Formula, Symmetry, Method, Calculated direct gap Eg^dir [eV], Calculated Eg (with SOC) [eV]
LiSbF₆ (lithium hexafluoroantimonate), R-3, HSE06, 7.36, 7.34